DFT results

Formula & Case & Method & Remark & Energy to split into adsorbed clusters of 4 and 2 atoms [eV] \\
\hline
Ir6 cluster adsorbed on monolayer WS2 & lowest-energy structure found, unreacted with the surface & DFT-PBEsol & the same calculation in r2SCAN+rVV10 missed its lab check; rests on an intact structure that is metastable against reacting with the surface & 4.37 \\